First-principles data

[rev-vdW-DF2] CCO/Rh(211): net Bader charge on the adsorbate = -0.56 e, work function change on adsorption (one adsorbate per 1.07 nm²) = 0.44 eV, highest harmonic wavenumber of the adsorbate = 1606 cm-1
[B3LYP-D4/C-PCM with no outer waters] aqueous [Bi(C3H4N2)(OH)(H2O)4]²⁺, pentagonal pyramidal, singlet, ligand bound by 1 ring N, protonated at ring N; ligand, in any protonation state: pyrazole: highest harmonic wavenumber = 3821 cm-1
[r²SCAN+rVV10+SOC] N_Zr in freestanding 1L ZrNCl (β phase) (remark: such values missed their lab check): transition level above valence band (+1/-1) = 1.08 eV, transition level below conduction band (+1/-1) = 1.12 eV, transition level relative to the vacuum level (+1/-1) = -5.87 eV
[optB88-vdW//rev-vdW-DF2] CH2CHCHCCH2(ads) → CH2CCHCCH2(ads) + H(ads) on NiSi(010) (Ni/Si termination, b < a < c) (remark: the same calculation in rev-vdW-DF2 missed its lab check; only an estimate, as no saddle converged): activation barrier from the adsorbed reactant = 1.10 eV, energy of the transition state relative to the gas-phase reactant = -2.17 eV
[LDA on r²SCAN+rVV10 geometries] free-standing (110) film of 7 cation layers cut from zinc blende (F-43m) AlN, indices in the a, b, c = 4.4, 4.4, 4.4 Å setting, adsorbate-free (remark: not checked against measurements): surface energy (mean of both faces) = 2.60 J/m², energy relative to the bulk wurtzite (P63mc) phase = 668.1 meV per cation, energy of the crystal that it was cut from relative to the bulk wurtzite (P63mc) phase = 45.3 meV per cation, magnitude of the difference between its faces' vacuum levels = 0.00 eV
[transition-state theory on RPBE//r²SCAN+rVV10] otherwise H-saturated Si(001)(2×1), reaction SbH3(g) → SbH2* + H* (dissociative adsorption) at the two atoms of one dimer (bare Si and bare Si), periodic surface cell, 2.36 nm² (remark: r2SCAN+rVV10 missed its lab check on barriers): log10 of the rate of crossing the barrier in s⁻¹ (from the gas at 1 Torr, per free site, 400 °C) = 0.9, log10 of the rate of crossing the barrier in s⁻¹ (from the gas at 1 Torr, per free site, 600 °C) = 1.4, log10 of the rate of crossing the barrier in s⁻¹ (from the gas at 1 Torr, per free site, 800 °C) = 1.7, log10 of the rate of crossing the barrier in s⁻¹ (from the gas at 1 Torr, per free site, 1000 °C) = 2.0, log10 of the rate constant of crossing the barrier in s⁻¹ (from the adsorbed state, 400 °C) = 10.0
[transition-state theory on optB88-vdW//r²SCAN+rVV10] clean (0001) facet of Ru, reaction C6H13S* + H2 → HexSH + H* at a full inhibitor layer of hexanethiol (bound by HexSH → C6H13S* + ½ H2; 5.7 per nm²), cell footprint 1.57 nm², gas pressure set to 10 Pa (remark: r2SCAN+rVV10 missed its lab check on layers' densities and losses; a higher saddle may lie on the way; a lower path may exist): log10 of the reverse rate constant in s⁻¹ (250 °C) = 12.2, log10 of the reaction probability per collision (250 °C) = -18.5
[r²SCAN ΔSCF] amorphous In-Ga-Zn oxide (In:Ga:Zn = 3:1:2), O atom (of a hydroxyl; neighbours Ga at 1.94 Å (which has 4 O), Zn at 2.25 Å (4 O), In at 2.27 Å (5 O); H at 0.974 Å; 0.97 Å from the defect) at interstitial H (charge -1; as a hydroxyl; nearest metals Ga at 2.5 Å, In at 2.8 Å, Zn at 2.8 Å, Zn at 3.2 Å and Ga at 3.3 Å) (remark: a learned potential made the glass; it may ionize in a larger cell; metals trap two of the electrons, and in HSE06 such forms are almost never as stable as charge +1; without the cell's charged background, about 0.2 eV higher per unit of positive charge): core-level O 1s binding-energy shift (relative to its element's mean in the defect-free film) = 2.40 eV